Calculated properties

GaN in P6_3mc, ordered alloy formed by replacing 1 out of every 2 Ga atoms with Sc, wurtzite-derived GaScN2 cell in P3m1, no net charge, (0001) planes fully occupied by scandium, shear loading along [-12-10] on (10-10), relaxed so that only the applied shear stress remains by RPBE => Cauchy shear stress τ under 1.4% shear deformation 0.94 GPa, Cauchy shear stress τ under 3.5% shear deformation 2.31 GPa, Cauchy shear stress τ under 7% shear deformation 4.41 GPa, Cauchy shear stress τ under 10.5% shear deformation 6.12 GPa, Cauchy shear stress τ under 14% shear deformation 7.36 GPa, Cauchy shear stress τ under 17.5% shear deformation 8.06 GPa
Ta in Im-3m, in shear on (001) along [100], other stresses relaxed by PBEsol => Cauchy shear stress τ under 21% shear deformation 13.8 GPa, Cauchy shear stress τ under 22.8% shear deformation 14.7 GPa, Cauchy shear stress τ under 23.6% shear deformation 14.9 GPa